{"compound": "(2×1)-reconstructed Si(100) carrying one Cl on every dimer atom", "system": "etch step (*Si)2GeCl2 + Cl2(g) → (*Si)GeCl3 + *SiCl (Cl2 breaking the Ge-Si back bond; once the site has reacted with 1 Cl2; Ge in place of the reacting Si atom), 1.18 nm² slab cell", "method": "transition-state theory on RPBE//r2SCAN+rVV10", "remark": "r2SCAN+rVV10 missed its lab check on barriers; a lower path may exist; includes the strain of a crowded layer", "log10 of the rate of crossing the barrier in s⁻¹ (from the gas at 1 Torr, per free site, 25 °C)": -20.3, "log10 of the rate of crossing the barrier in s⁻¹ (from the gas at 1 Torr, per free site, 250 °C)": -10.7, "log10 of the rate of crossing the barrier in s⁻¹ (from the gas at 1 Torr, per free site, 600 °C)": -5.4}
{"compound": "α-cristobalite SiO2(101) with 4.9 single silanols per nm²", "system": "etch step (*O)3SiF + CHF3(g) → (*O)2SiF2 + *OCHF2 (CHF3 breaking the Si-O back bond), 1.63 nm² cell", "method": "transition-state theory on RPBE//r2SCAN+rVV10", "remark": "r2SCAN+rVV10 missed its lab check on barriers", "log10 of the rate of crossing the barrier in s⁻¹ (from the gas at 1 Torr, per free site, 25 °C)": -52.1, "log10 of the rate of crossing the barrier in s⁻¹ (from the gas at 1 Torr, per free site, 250 °C)": -29.0, "log10 of the rate of crossing the barrier in s⁻¹ (from the gas at 1 Torr, per free site, 600 °C)": -16.5}